Crystal, Case, Method, Remark, Mean anion travel with respect to the cation sublattice [Å], Effective charge per anion over the polarization reversal path [e]
Cr-substituted polar orthorhombic HfO2 with Cr on 12.5% of cation sites and 3.12% of the O sites vacant to compensate it, "stress-free, one quasi-random Hf28Cr4O62 cell, uniform polarization reversal with oxygen crossing the cation planes, through Pbcm", r²SCAN+rVV10, includes an atom's hop to another site, 0.777, -2.03
wurtzite GaN with 16.7% Sr and 16.7% Ge on the cation sublattice, "stress-free, one quasi-random Ga32Sr8Ge8N48 cell, uniform polarization reversal through the layered hexagonal structure", r²SCAN+rVV10, -, 1.289, -2.99
Ti-alloyed polar Pca2₁ ZrO2 with Ti on 12.5% of cation sites, "(111) film at -2% biaxial strain, one quasi-random Zr28Ti4O64 cell, uniform polarization reversal through the tetragonal structure", r²SCAN+rVV10, the tetragonal structure is distorted, 0.595, -1.99
polar orthorhombic (Pca21) Hf0.5Zr0.5O2 with Y on 12.5% of the cation sites and compensating vacancies on 3.12% of the O sites, "(111) film at 0% biaxial strain, one quasi-random Hf14Zr14Y4O62 cell, uniform polarization reversal with oxygen crossing the cation planes, through Pbcm", r²SCAN+rVV10, -, 0.779, -2.00
polar orthorhombic (Pca21) HfO2 with Y on 6.25% of the cation sites and V on 6.25% of the cation sites, "stress-free, one quasi-random Hf28Y2V2O64 cell, uniform polarization reversal with oxygen crossing the cation planes, through Pbcm", r²SCAN+rVV10, -, 0.755, -2.05
wurtzite AlN:Zr with 6.25% cation-site substitution and 2.08% of cation sites vacant for charge compensation, "(0001) film at +2% biaxial strain, one quasi-random Al44Zr3N48 cell, uniform polarization reversal through the layered hexagonal structure", r²SCAN+rVV10, -, 1.034, -3.04
Pca2₁ Hf0.5Zr0.5O2 with Y on 9.38% and V on 9.38% of the cation sites, "stress-free, one quasi-random Hf13Zr13Y3V3O64 cell, uniform polarization reversal with the polar and spacer layers swapping roles", r²SCAN+rVV10, the polar phase is strongly distorted, 0.416, -1.97
"wurtzite AlN co-doped with 12.5% Mg and 12.5% Zr on the cation sublattice, with the dopants filling adjacent basal planes one after another", "stress-free, Al36Mg6Zr6N48 cell, uniform polarization reversal through the layered hexagonal structure", r²SCAN+rVV10, -, 1.234, -2.88
wurtzite AlN in which Ca replaces 6.25% of the cations and 2.08% of the N sites are left vacant for charge compensation, "stress-free, one quasi-random Al45Ca3N47 cell, uniform polarization reversal through the layered hexagonal structure", r²SCAN+rVV10, -, 1.135, -2.99
Sc-substituted polar orthorhombic HfO2 with Sc on 12.5% of cation sites and 3.12% of the O sites vacant to compensate it, "(001) film at +2% biaxial strain, one quasi-random Hf28Sc4O62 cell, uniform polarization reversal with the polar and spacer layers swapping roles", r²SCAN+rVV10, -, 0.522, -1.88
Y-substituted polar orthorhombic HfO2 with Y on 6.25% of cation sites and 1.56% of the O sites vacant to compensate it, "(111) film at +1% biaxial strain, one quasi-random Hf30Y2O63 cell, uniform polarization reversal through the tetragonal structure", r²SCAN+rVV10, the tetragonal structure is distorted, 0.518, -1.94
wurtzite ZnO with 4.17% Na and 4.17% B on the cation sublattice, "stress-free, one quasi-random Zn44Na2B2O48 cell, uniform polarization reversal through the layered hexagonal structure", r²SCAN+rVV10, -, 1.255, -2.00
In-substituted polar orthorhombic ZrO2 with In on 6.25% of cation sites and 1.56% of the O sites vacant to compensate it, "(001) film at -2% biaxial strain, one quasi-random Zr30In2O63 cell, uniform polarization reversal with the polar and spacer layers swapping roles", r²SCAN+rVV10, -, 0.570, -2.04
polar orthorhombic (Pca21) Hf0.5Zr0.5O2 with Ag on 6.25% of the cation sites and compensating vacancies on 4.69% of the O sites, "stress-free, one quasi-random Hf15Zr15Ag2O61 cell, uniform polarization reversal through the tetragonal structure", r²SCAN+rVV10, the tetragonal structure is distorted, 0.383, -2.03
"Pca2₁ HfO2:N (3.12% anion-site substitution, 1.56% of O sites vacant for charge compensation)", "(001) film at 0% biaxial strain, Hf32O61N2 cell, uniform polarization reversal with oxygen crossing the cation planes, through Pbcm", r²SCAN+rVV10, -, 0.700, -2.03
Pca2₁ HfO2 with Mg on 6.25% and Ta on 12.5% of the cation sites, "stress-free, one quasi-random Hf26Ta4Mg2O64 cell, uniform polarization reversal through the tetragonal structure", r²SCAN+rVV10, the tetragonal structure is distorted, 0.552, -1.95